DFT results

## AlSb in F4̄3m, tellurium substitutional on antimony, charge state +1
r2SCAN results
off-center displacement of Te: 0.00 angstrom

## zinc-blende InAs in F4̄3m, tellurium substitutional on arsenic, charge state +1
r2SCAN results
off-center displacement of Te: 0.00 angstrom